Simulation summary

Task: estimate the PET-MAD-S 1.6 (machine-learned potential) result for Cd substituting for Ga in Pt4GaSn [P4/mmm] (1 in 4).
Answer: substitution energy 2.06 eV

Task: estimate the SevenNet-0 (machine-learned potential) result for ordered Rb0.8K0.2H [R-3m].
Answer: cell volume per atom 27.1 A^3/atom

Q: What does HSE06 hybrid DFT give for the (10-11) Ta5Nb2Ni6 surface [R-3m] (film thickness 8.3 Å) (remark: doubtful: it includes the strain energy of another functional's geometry)?
A: The surface energy σ is 2.85 J m⁻².

Q: What does HSE06 hybrid DFT give for the (010) Ca6O5F surface [C2/m] (film thickness 10.1 Å)?
A: The DOS near EF (about ±0.2 eV) is 0.155 states/eV per atom.

Q: What does HSE06 hybrid DFT give for neutral antisite Y on the La sublattice in La3Y3ScSe8 [R-3m] (30 atoms per supercell, pure elements as reference) (remark: doubtful: it includes the strain energy of another functional's geometry)?
A: The ΔEf is 0.52 eV.

Q: What does r2SCAN meta-GGA give for Hf3GeCN [P-3m1]?
A: The a-axis lattice constant is 3.249 angstrom and the c lattice constant is 18.78 angstrom.

Task: estimate the PET-OMat-S (machine-learned potential) result for Sc substituting for Zr in ZrIr2Pd [P4/mmm] (1 in 8).
Answer: substitution energy 0.35 eV

Task: estimate the DFT (PBEsol) result for the (110) surface of MgZr3Co2 [P4/mmm] (8.6 Å film).
Answer: WF 3.74 eV

Q: What does r2SCAN+SOC give for the (11-20) LaPtPdIn surface [R3m] (film thickness 6.9 Å)?
A: The DOS near EF (about ±0.2 eV) is 0.608 states/eV per atom.

Q: What does DFT (PBEsol) give for BaSrZr2As4O16 [C2/m] (remark: doubtful)?
A: The conduction-band effective mass is 0.87 m₀.

Q: What does SG4 give for the (11-20) BaCeN2 surface [P6_3/mmc] (film thickness 9.1 Å)?
A: The CBM depth below vacuum is 1.10 eV.

Task: estimate the r2SCAN meta-GGA result for Mg2AgF5 [Cmcm].
Answer: a-axis lattice constant 3.897 angstrom, unit cell dimension b 10.14 angstrom and c lattice constant 10.01 angstrom

Task: estimate the DFT (PBEsol) result for the (11-20) surface of YbCuSb [P63mc] (8.9 Å film).
Answer: surface energy σ 1.11 J m⁻²

Q: What does r2SCAN meta-GGA give for AgCu2 [P3_112]?
A: The DOS near EF (about ±0.2 eV) is 0.238 states/eV per atom.

Task: estimate the r2SCAN meta-GGA result for a neutral Zn vacancy (6-fold site) in CaZn2 [P63/mmc] (36-atom cell).
Answer: mean outward NN displacement Δr around the defect 0.020 angstrom and largest host-atom relaxation distance 0.102 angstrom

Task: estimate the r2SCAN+rVV10+SOC result for Nb3Ru4In [R-3m].
Answer: DOS near EF (about ±0.4 eV) 0.975 states/eV per atom